First-principles data

Within r2SCAN+U, rhodium vanadate (RhVO₄) (space group P2₁2₁2) is found to have a theoretical density of 6.06 g/cc and a decomposition energy ΔEd (compound minus competing phases) of 54 meV per atom.